Computed values

Compound; Space group; Theory; Remark; Result
tetragonal NiZn10Si9P20; I-4, no. 82; r2SCAN meta-GGA; -; "maximum local magnetic moment 0.91 Bohr magnetons; saturation magnetisation μ_0M_s 0.03 T; absolute DOS spin polarization at EF 98 %; magnetic energy difference ΔE = E_other − EFM (lowest-energy other order) 11 meV per magnetic atom"
trigonal Hf2Pb2B; P-3m1, no. 164; r2SCAN meta-GGA; the magnetic order is undecided; "maximum local magnetic moment 0.09 Bohr magnetons; saturation magnetisation μ_0M_s 0.08 T; absolute DOS spin polarization at EF 21 %"